## BaPt$_{2}$Zn$_{2}$ [I4/mmm, #139], pressure: 3 GPa
hybrid DFT (HSE06) results
volume: 20.5 A^3/atom

## CaYPd6Au4 [Immm]
DFT (PBEsol) results
volume: 18.4 A^3/atom